DFT results

Calculations on SnSiGe2 [R3m] (-3% biaxial strain in the (0001) plane) with DFT (PBEsol) yield a V/N of 23.7 A^3/atom.